Computed values

Tin on the zinc sublattice at a threading edge dislocation with b = 1/3⟨11-20⟩ in zinc oxide (ZnO) (P63mc, no. 186) (Burgers vector 1/3⟨11-20⟩, line along [0001], glide plane (1-100), core structure: 8 ring, one defect per 10.4 Å of line) was studied in r2SCAN meta-GGA, where its distance from Sn to its nearest atom (at the core, charge +2) equals 2.03 Å, its Löwdin charge of Sn (at the core, charge +2) equals 1.56 e, its distance of its best site from the core's centre (charge +2) equals 2.1 Å and its excess Voronoi volume of its best site in the clean core (charge +2) equals 3.1 %.